First-principles data

At the DFT-r2SCAN level, filled skutterudite SrPt$_4$Ge$_{12}$ shows an optical dielectric constant (real part, 633 nm) of -0.91 and an absorptive part ε$_2$ of the complex permittivity for 633 nm light of 12.
At the DFT-r2SCAN level, ordered Ba$_{0.5}$Sr$_{0.25}$Ca$_{0.25}$ (No. 47) shows an optical dielectric constant (real part, 633 nm) of -5.5 and an absorptive part ε$_2$ of the complex permittivity for 633 nm light of 7.0.
At the DFT-r2SCAN level, La$_2$AgZn$_5$ (No. 63) shows an optical dielectric constant (real part, 633 nm) of -7.0 and an absorptive part ε$_2$ of the complex permittivity for 633 nm light of 17.
At the r²SCAN+rVV10 level, Ba$_4$InP$_4$ (No. 137) shows an optical dielectric constant (real part, 633 nm) of 7.2 and an absorptive part ε$_2$ of the complex permittivity for 633 nm light of 3.2.
According to DFT-r2SCAN, Sc$_4$HfZr$_3$N$_8$ (No. 166) has an optical dielectric constant (real part, 633 nm) of -4.7 and an absorptive part ε$_2$ of the complex permittivity for 633 nm light of 1.0.
According to DFT-r2SCAN, YScSn$_2$ (No. 26) has an optical dielectric constant (real part, 633 nm) of 7.1 and an absorptive part ε$_2$ of the complex permittivity for 633 nm light of 18.
At the DFT-r2SCAN level, CaZr$_4$N$_5$ (No. 71) shows an optical dielectric constant (real part, 633 nm) of -6.5 and an absorptive part ε$_2$ of the complex permittivity for 633 nm light of 2.2.
At the DFT-r2SCAN level, Sc$_4$Rh$_2$PdAg (No. 166) shows an optical dielectric constant (real part, 633 nm) of -4.5 and an absorptive part ε$_2$ of the complex permittivity for 633 nm light of 9.6.
At the DFT-r2SCAN level, V$_2$MoCr (No. 166) shows an optical dielectric constant (real part, 633 nm) of 5.9 and an absorptive part ε$_2$ of the complex permittivity for 633 nm light of 32.
At the DFT-r2SCAN level, orthorhombic zirconium ruthenium phosphide shows an optical dielectric constant (real part, 633 nm) of 6.8 and an absorptive part ε$_2$ of the complex permittivity for 633 nm light of 27.
According to DFT-r2SCAN, Nb2NiRh3 (Cmmm) has an optical dielectric constant (real part, 633 nm) of 6.7 and an absorptive part ε$_2$ of the complex permittivity for 633 nm light of 40.
At the DFT-r2SCAN level, AgAuBi (No. 216) shows an optical dielectric constant (real part, 633 nm) of 13 and an absorptive part ε$_2$ of the complex permittivity for 633 nm light of 9.9.
According to r²SCAN+rVV10, Y$_3$SbAs$_2$ (No. 71) has an optical dielectric constant (real part, 633 nm) of 8.6 and an absorptive part ε$_2$ of the complex permittivity for 633 nm light of 10.
According to DFT-r2SCAN, La$_2$Pt$_5$B (No. 107) has an optical dielectric constant (real part, 633 nm) of 0.73 and an absorptive part ε$_2$ of the complex permittivity for 633 nm light of 21.
According to DFT-r2SCAN, Zr$_3$Rh$_2$PdZnAl$_2$ (No. 38) has an optical dielectric constant (real part, 633 nm) of 2.2 and an absorptive part ε$_2$ of the complex permittivity for 633 nm light of 26.
According to DFT-r2SCAN, Zr5SnP2 (I4/mcm) has an optical dielectric constant (real part, 633 nm) of 0.01 and an absorptive part ε$_2$ of the complex permittivity for 633 nm light of 16.
At the DFT-r2SCAN level, Ni2PdGa (P4/mmm) shows an optical dielectric constant (real part, 633 nm) of -14 and an absorptive part ε$_2$ of the complex permittivity for 633 nm light of 28.
According to DFT-r2SCAN, Pd4Cu4Ag (P-1) has an optical dielectric constant (real part, 633 nm) of -8.5 and an absorptive part ε$_2$ of the complex permittivity for 633 nm light of 18.
At the DFT-r2SCAN level, Zn$_{28}$In (No. 217) shows an optical dielectric constant (real part, 633 nm) of -41 and an absorptive part ε$_2$ of the complex permittivity for 633 nm light of 24.
At the DFT-r2SCAN level, SrPtSn (P-62m) shows an optical dielectric constant (real part, 633 nm) of -1.6 and an absorptive part ε$_2$ of the complex permittivity for 633 nm light of 18.
At the DFT-r2SCAN level, Mg$_2$Ag$_3$Zn$_2$ (No. 12) shows an optical dielectric constant (real part, 633 nm) of -11 and an absorptive part ε$_2$ of the complex permittivity for 633 nm light of 17.
At the DFT-r2SCAN level, Zr$_5$NbZn$_4$ (No. 123) shows an optical dielectric constant (real part, 633 nm) of 4.3 and an absorptive part ε$_2$ of the complex permittivity for 633 nm light of 22.
At the DFT-r2SCAN level, Co$_4$NiPt (No. 47) shows an optical dielectric constant (real part, 633 nm) of -11 and an absorptive part ε$_2$ of the complex permittivity for 633 nm light of 22.
According to DFT-r2SCAN, ZnIn$_4$ (No. 139) has an optical dielectric constant (real part, 633 nm) of -44 and an absorptive part ε$_2$ of the complex permittivity for 633 nm light of 13.